DFT results

At the isotropic Eliashberg theory in r2SCAN level, orthorhombic V3B4 [Immm] shows a superconducting temperature by isotropic Eliashberg theory in r2SCAN of 0.0 K. At the isotropic Eliashberg theory in r2SCAN level, hexagonal TaRu7 [P-6m2] shows a superconducting temperature by isotropic Eliashberg theory in r2SCAN of 6.9 K. According to isotropic Eliashberg theory in r2SCAN, orthorhombic NbV2C [Cmcm] has a superconducting temperature by isotropic Eliashberg theory in r2SCAN of 0.0 K. At the isotropic Eliashberg theory in r2SCAN level, MoRh8 [P-6m2] shows a superconducting temperature by isotropic Eliashberg theory in r2SCAN of 0.9 K. According to isotropic Eliashberg theory in r2SCAN, monoclinic NiPtSi2 [P21/m] has a superconducting temperature by isotropic Eliashberg theory in r2SCAN of 0.5 K. At the isotropic Eliashberg theory in r2SCAN level, orthorhombic Ni2RhIn3 [Cmmm] shows a superconducting temperature by isotropic Eliashberg theory in r2SCAN of 0.0 K. According to isotropic Eliashberg theory in r2SCAN, tetragonal Pd8Pb [I4/mmm] has a superconducting temperature by isotropic Eliashberg theory in r2SCAN of 0.0 K.